Calculated properties

Ag1 Nd1 Te2 [P2₁2₁2₁], temperature: 300 by Boltzmann equation in PET-OMat, on a structure that the potential relaxed and DFT didn't -> ratio of coherences' conductivity κ_C to total lattice thermal conductivity at 300 K (Boltzmann equation, machine-learned force field) 38 %, relative weight of the four-phonon channel in the scattering of phonons that carry heat, from MLIP-based Boltzmann transport at 300 K 11 %, Λ_50 at 300 K (phonon BTE, MLIP) 24.5 nm, lattice thermal conductivity along the a axis at 300 K from the Boltzmann transport equation with a machine learning interatomic potential 0.67 W m⁻¹ K⁻¹, MLIP-BTE κ_l ∥ b at 300 K 0.62 W m⁻¹ K⁻¹, κ_ph ∥ c (300 K, BTE, ML potential) 0.58 W m⁻¹ K⁻¹
CsYBr2F2 [P4/mmm], temperature: 300 by Boltzmann equation in PET-MAD, on a structure that the potential relaxed and DFT didn't -> ratio of coherences' conductivity κ_C to total lattice thermal conductivity at 300 K (Boltzmann equation, machine-learned force field) 8 %, relative weight of the four-phonon channel in the scattering of phonons that carry heat, from MLIP-based Boltzmann transport at 300 K 18 %, Λ_50 at 300 K (phonon BTE, MLIP) 5.2 nm
BaAg2P4 [Fddd], temperature: 300 by Boltzmann equation in PET-MAD, on a structure that the potential relaxed and DFT didn't -> ratio of coherences' conductivity κ_C to total lattice thermal conductivity at 300 K (Boltzmann equation, machine-learned force field) 27 %, relative weight of the four-phonon channel in the scattering of phonons that carry heat, from MLIP-based Boltzmann transport at 300 K 14 %, Λ_50 at 300 K (phonon BTE, MLIP) 3.4 nm
Nd3NbO7 [Cmc21], temperature: 300 by Boltzmann equation in PET-OMat, on a structure that the potential relaxed and DFT didn't -> ratio of coherences' conductivity κ_C to total lattice thermal conductivity at 300 K (Boltzmann equation, machine-learned force field) 25 %, relative weight of the four-phonon channel in the scattering of phonons that carry heat, from MLIP-based Boltzmann transport at 300 K 8 %, Λ_50 at 300 K (phonon BTE, MLIP) 13.4 nm
orthorhombic ZnSb [Pbca], temperature: 300 by Boltzmann equation in PET-MAD, on a structure that the potential relaxed and DFT didn't -> ratio of coherences' conductivity κ_C to total lattice thermal conductivity at 300 K (Boltzmann equation, machine-learned force field) 5 %, relative weight of the four-phonon channel in the scattering of phonons that carry heat, from MLIP-based Boltzmann transport at 300 K 9 %, Λ_50 at 300 K (phonon BTE, MLIP) 83.4 nm
Cu1 K1 S1 [Pnma], temperature: 300 by Boltzmann equation in PET-MAD, on a structure that the potential relaxed and DFT didn't -> ratio of coherences' conductivity κ_C to total lattice thermal conductivity at 300 K (Boltzmann equation, machine-learned force field) 11 %, relative weight of the four-phonon channel in the scattering of phonons that carry heat, from MLIP-based Boltzmann transport at 300 K 22 %, Λ_50 at 300 K (phonon BTE, MLIP) 8.1 nm
Cd4 P3 Rb1 [P4/mmm], temperature: 300 by Boltzmann equation in PET-MAD, on a structure that the potential relaxed and DFT didn't -> ratio of coherences' conductivity κ_C to total lattice thermal conductivity at 300 K (Boltzmann equation, machine-learned force field) 12 %, relative weight of the four-phonon channel in the scattering of phonons that carry heat, from MLIP-based Boltzmann transport at 300 K 16 %, Λ_50 at 300 K (phonon BTE, MLIP) 8.1 nm
Ba1 Rb1 Sb1 [P6₃/mmc], temperature: 300 by Boltzmann equation in PET-MAD, on a structure that the potential relaxed and DFT didn't -> ratio of coherences' conductivity κ_C to total lattice thermal conductivity at 300 K (Boltzmann equation, machine-learned force field) 9 %, relative weight of the four-phonon channel in the scattering of phonons that carry heat, from MLIP-based Boltzmann transport at 300 K 14 %, Λ_50 at 300 K (phonon BTE, MLIP) 8.9 nm
layered lithium cobalt dioxide [R3̄m], temperature: 300 by Boltzmann equation in PET-MAD, on a structure that the potential relaxed and DFT didn't -> ratio of coherences' conductivity κ_C to total lattice thermal conductivity at 300 K (Boltzmann equation, machine-learned force field) 1 %, relative weight of the four-phonon channel in the scattering of phonons that carry heat, from MLIP-based Boltzmann transport at 300 K 15 %, Λ_50 at 300 K (phonon BTE, MLIP) 22.5 nm
Rh1 V1 Zn2 [F4̄3m], temperature: 300 by Boltzmann equation in PET-MAD, on a structure that the potential relaxed and DFT didn't -> ratio of coherences' conductivity κ_C to total lattice thermal conductivity at 300 K (Boltzmann equation, machine-learned force field) 14 %, relative weight of the four-phonon channel in the scattering of phonons that carry heat, from MLIP-based Boltzmann transport at 300 K 13 %, Λ_50 at 300 K (phonon BTE, MLIP) 2.8 nm
orthorhombic ruthenium ditelluride, temperature: 300, grain: 50 by Boltzmann equation in PET-MAD, on a structure that the potential relaxed and DFT didn't -> ratio of coherences' conductivity κ_C to total lattice thermal conductivity at 300 K (Boltzmann equation, machine-learned force field) 0.0 %, relative weight of the four-phonon channel in the scattering of phonons that carry heat, from MLIP-based Boltzmann transport at 300 K 6 %, Λ_50 at 300 K (phonon BTE, MLIP) 54.3 nm, mean LTC in 50 nm grains at 300 K from Boltzmann transport calculations using a machine-learned force field 8.65 W m⁻¹ K⁻¹
Br1 Mg1 N1 Zn1 [Pmma], temperature: 300 by Boltzmann equation in PET-MAD, on a structure that the potential relaxed and DFT didn't -> ratio of coherences' conductivity κ_C to total lattice thermal conductivity at 300 K (Boltzmann equation, machine-learned force field) 7 %, relative weight of the four-phonon channel in the scattering of phonons that carry heat, from MLIP-based Boltzmann transport at 300 K 24 %, Λ_50 at 300 K (phonon BTE, MLIP) 7.0 nm